DFT results

(110) tetragonal Ba₂SrGa surface (P4/mmm), 8.7-Å-thick slab by DFT-r2SCAN → vacuum work function 2.62 eV
(112̄0) rhombohedral LaYBiTe surface (R3m), 4.5-Å-thick slab by DFT-r2SCAN → electronic DOS in a window of about ±0.2 eV centered on the Fermi energy 0.715 states/eV per atom
trigonal TaSi₂ (P3₂12), Co_Ta center, substitution level 1/9 by DFT-HSE06 → substitution energy E_sub 2.95 eV
monoclinic ordered Ag₂Sn₀.₅Si₀.₅STe₂ (Cm) by DFT-HSE06 → cell volume per atom 28.7 Å3/atom
Rb2KRhCl6 (P-3m1), Te substituting for Cl, 1 in 18 by r2SCAN+rVV10 → substitution energy E_sub 2.80 eV
zinc-blende CdTe (F-43m), Nb substituting for Cd, 12.5% Nb by DFT-PBEsol → net spin magnetization integrated over the cell 2.926 μ_B, largest local spin magnetic moment μ_spin 1.671 μ_B
Ba2NbSnO6 (Fm-3m) by DFT-HSE06 → electronic DOS in a window of about ±0.4 eV centered on the Fermi energy 0.142 states/eV per atom
TaRu3 (P63/mmc), (0001) surface, 8.7 Å film by DFT-r2SCAN → average nearest-neighbour interatomic distance 2.569 angstrom, geometric slab thickness excluding atomic radii 6.462 angstrom, separation of the closest pair of atoms 2.552 angstrom
monoclinic HfZr₂S₃Se₃ (Cm), two-dimensional structure, 1-layer-thick film by TASK (remark: doubtful) → electron affinity χ 4.71 eV
SnGe5Si2 (I-4) by DFT-r2SCAN → calculated largest eigenvalue gap in the neighborhood of the Fermi level 0.453 eV, calculated energy gap between occupied and unoccupied states 0.453 eV
trigonal KCdBiCl₆ (P312), neutral Clᵢ center, 27-atom supercell, referenced to the pure elements by mBEEF (remark: doubtful: it includes the strain energy of another functional's geometry) → E_f 0.95 eV
tetragonal HfPt₆Cu (P4/mmm), neutral Hᵢ center, 32 atoms/cell by SOGGA → electronic DOS in a window of about ±0.4 eV centered on the Fermi energy 0.731 states/eV per atom
rhombohedral ordered Mg₀.₈Zn₀.₂Se (R3m) by DFT-PBEsol → c13 34.31 GPa, c33 85.25 GPa, c44 13.66 GPa, νH 0.352, polycrystalline longitudinal elastic wave velocity vl 4.467 km/s, aggregate shear-wave velocity VS 2.135 km/s
(100) orthorhombic NbCoGe surface (Pnma), 9.4-Å-thick slab by DFT-HSE06 (remark: doubtful: it includes the strain energy of another functional's geometry) → specific surface energy 2.86 J m-2
triclinic ordered Mg₂In₂.₅Ga₀.₅ (P1̄) by r2SCAN+D3(BJ)-ATM → formation energy per atom -0.09 eV per atom
(100) orthorhombic WPd₂ surface (Immm), 4.1-Å-thick slab by DFT-PBEsol (remark: doubtful) → electronic DOS in a window of about ±0.2 eV centered on the Fermi energy 1.127 states/eV per atom
(010) monoclinic La₂Ni₂Ga surface (C2/c), 8.2-Å-thick slab by HSEsol → electronic DOS in a window of about ±0.2 eV centered on the Fermi energy 0.556 states/eV per atom
cubic TaRuCoAl (F4̄3m), Si_Al center, substitution level 1/8 by DFT-PBEsol → substitution energy E_sub 0.34 eV
Ir5Rh (Amm2), (110) surface, 6.9 Å film by BLYP → electronic DOS in a window of about ±0.2 eV centered on the Fermi energy 1.295 states/eV per atom
CaZnPH (P63mc), (11-20) surface, 9.9 Å film by HISS → calculated smallest direct gap 2.407 eV
tetragonal ordered Ba₀.₅Sr₀.₅PtAl₆ (I4/mmm) by DFT-PBEsol → cell volume per atom 20.1 Å3/atom
(112̄0) rhombohedral ordered ZnS₀.₇₅Te₀.₂₅ surface (R3m), 7.8-Å-thick slab by HSE12s+SOC → valence band maximum below the vacuum level 5.98 eV
trigonal In₂BAs₃ (P3m1), neutral V_As center (site 1 of 6), 48-atom supercell, referenced to the pure elements by r2SCAN+D3(BJ)-ATM → E_f 2.10 eV
tetragonal V₂Co₂Au (P4/mbm), neutral Co_Au center, 30 atoms/cell by DFT-r2SCAN (remark: doubtful) → average outward relaxation of the first-neighbor shell around the defect -0.056 angstrom, largest displacement magnitude among host-lattice atoms 0.096 angstrom
tetragonal Ta₃VW₄ (P4/mmm) by DFT-HSE06 → calculated VBM–CBM gap 0.00 eV
PtTeCl2 (P21/m), Bi substituting for Pt, 1 in 8 by optB86b-vdW (remark: doubtful: it includes the strain energy of another functional's geometry) → substitution energy E_sub 0.14 eV
YbAl₂Ge₂, thin (0001)-oriented layer, ~14 Å thick by DFT-r2SCAN (remark: 4f levels left out) → electron affinity χ 4.19 eV
orthorhombic Ti₂Rh₅Si (Pbam), neutral Si_Rh center (next to 6 Rh, 2 Si and 4 Ti), 32-atom supercell, referenced to the pure elements by DFT-r2SCAN → E_f 0.98 eV
InGa2PSb2 (Cm) by DFT-HSE06 → cell volume per atom 27.6 Å3/atom
monoclinic Sr₂AlBiO₆ (P2₁/c), Ge_Al center, substitution level 1/4 by PET-MAD-S 1.6+D3(BJ) (machine-learned potential) → substitution energy E_sub 3.15 eV
InSb3S6 (P21/m), sheet, 1 layer by HSE06+D3(BJ) → electron affinity χ 4.38 eV
hexagonal SbSeCl (P6₃mc), Br_Se center, substitution level 1/18 by r2SCAN+D3(BJ) (remark: doubtful) → substitution energy E_sub 0.12 eV